At the DFT (PBEsol) level, the (001) surface of Au2Mn (I4/mmm) (13.0 Å thick) shows a ⟨d_NN⟩ of 2.747 Å, a distance between the top and bottom atomic planes of the slab of 11.51 Å and a smallest interatomic separation of 2.739 Å.
According to DFT (PBE), the (10-10) surface of ordered Zr0.5Ti0.5N (R-3m) (5.3 Å thick) has a DOS within ~0.2 eV of E_F of 0.533 states/eV per atom.
At the PBE+D3 level, the (11-20) surface of In3P2As (P3m1) (4.2 Å thick) (remark: doubtful: it includes the strain energy of another functional's geometry) shows an E_surf of 0.59 J/m^2.
According to r2SCAN+D4, the (11-20) surface of Ga2NP (P3m1) (3.5 Å thick) has a conduction band minimum below the vacuum level of 3.09 eV.
According to DFT (PBEsol), a neutral Al vacancy in GaAl (C2/m) (36-atom cell, Al-rich) (remark: doubtful) has an E_f of 0.19 eV.
According to DFT (PBE), the (11-20) surface of ordered Ga0.75Al0.25As (P3m1) (4.1 Å thick) has a valence band maximum below the vacuum level of 5.57 eV.
According to PW91, the (001) surface of WHfO4 (P21) (10.3 Å thick) has a theoretical band gap of 0.00 eV.
According to DFT (PBE), a neutral missing Ta atom (V_{Ta}) in ordered KTa0.5Nb0.5O3 (Fm-3m) (40-atom supercell) (remark: doubtful: the moment doesn't fit the electron count, so bands are partly filled on this k-mesh) has a net μ_spin per cell of 4.699 μB and a highest spin magnetic moment among all atomic sites of 0.533 μB.
According to DFT (PBE), Ta3TiGe2Si6 (C2) has an average distance from Ti to its 10 nearest neighbors of 2.724 Å and an average distance from Ta to its 10 nearest neighbors of 2.745 Å.
At the CHGNet 0.3.0 (machine-learned potential) level, the (100) surface of SnGeO4 (I-4m2) (7.8 Å film) shows an E_surf of 0.53 J/m^2.
At the PET-OMat-S (machine-learned potential) level, ordered Ge1.5Si1.5N4 (Cc) shows an incompressibility of 192 GPa.
According to DFT (r2SCAN), the (010) surface of FeB-type NiY (4.1 Å thick) (remark: doubtful: it includes the strain energy of another functional's geometry) has an E_surf of 1.32 J/m^2.